Within r2SCAN+rVV10, Ge3As2Se6 (R-3m) is found to have a ΔE_hull of 112 meV per atom, a cohesive energy of 3.27 eV atom⁻¹ and a density of 5.67 g/cc.
Sc2Se2S (Immm) (at 300 kelvin) was studied in r2SCAN meta-GGA, where its upper cut-off frequency enclosing 50% of the integrated spectral thermal conductivity κ(ω) equals 64 cm-1 and its upper cut-off frequency enclosing 90% of the integrated spectral thermal conductivity κ(ω) equals 166 cm-1.
monoclinic InSe was studied in r2SCAN+rVV10, where its mean In on-site force constant equals 112 N/m and its mean Se on-site force constant equals 105 N/m.
Within r2SCAN and r2SCAN+rVV10, GaGeAsS (P3m1) (remark: signs depend on the cell's orientation) is found to have a lattice contribution to the linear electro-optic coefficient r33 of -0.72 pm/V, a lattice contribution to the linear electro-optic coefficient r51 of -0.37 pm/V, a lattice contribution to the linear electro-optic coefficient r13 of -0.04 pm/V and a lattice contribution to the linear electro-optic coefficient r22 of 0.11 pm/V.
Within r2SCAN+U, rhodonite (MnSiO3) (remark: without LO-TO splitting) is found to have a maximum zone-center phonon frequency (no LO-TO splitting) of 1131 cm-1.
LaInPO (R-3m) (at 300 K) was studied in r2SCAN meta-GGA, where its phonon thermal conductivity in the a direction inside one 100 nm grain equals 5.5 W m⁻¹ K⁻¹, its κ_L ∥ b (within one 100 nm grain) equals 5.5 W m⁻¹ K⁻¹ and its intragrain lattice thermal conductivity along c for a grain size of 100 nm equals 2.7 W m⁻¹ K⁻¹.
Within r2SCAN+rVV10, BiInSn2Te5 (Cmc21) is found to have an energy of the nonpolar reference structure relative to the polar phase of 79.5 meV per atom.
Within r2SCAN meta-GGA, SrSnO3 (R-3c) (remark: has imaginary modes; without LO-TO splitting) is found to have a maximum zone-center phonon frequency (no LO-TO splitting) of 767 cm-1.